First-principles data

| crystal | space group | case | functional | result |
|---|---|---|---|---|
| Mg3BN3 | P4/mmm | +3% biaxial strain in the (001) plane | HSE06 | calculated direct band gap 1.303 eV; energy difference ΔE with respect to the unstrained lattice 15.78 meV/atom; direction-averaged in-plane stress σip (positive for tension) 7.413 GPa |
| LiVOsGe | F-43m | on the lattice of LiVOsSi | r²SCAN | calculated direct band gap 1.154 eV |
| CHgN₂ | P2₁/c | uniaxial [001] strain of +2.4%, laterally clamped | DD-RSH-CAM | calculated direct band gap 4.333 eV |
| tetragonal O₃PbTi | - | +1% axial strain in the [100] direction | DD-r²SCANH | calculated direct band gap 4.369 eV |
| CsNaHgTe2 | I-4m2 | - | DD-RSH-CAM | calculated direct band gap 1.418 eV |
| Cu2TiSTe2 | C2/m | on the lattice of Cu2ZrSTe2 | r²SCAN | calculated direct band gap 0.389 eV |
| Al₄Ga₃InSb₈ | R3m | - | HISS | calculated direct band gap 1.199 eV; reciprocal of the direction-averaged inverse hole effective mass 0.220 m₀ |
| CdGa₂HfO₆ | P3̄m1 | - | rVV10 | calculated direct band gap 0.953 eV |
| PtSe₄Sn | Imma | - | r²SCAN0 | calculated direct band gap 1.909 eV |
| Sn2S3Te | Pm | - | r²SCAN | calculated direct band gap 0.313 eV |
| CsLuSeTe | R3m | - | HSEsol | calculated direct band gap 2.409 eV |
| Zr3As2O3 | Cmcm | - | HSE06 | calculated direct band gap 0.870 eV; reciprocal of the direction-averaged inverse hole effective mass 0.799 m₀ |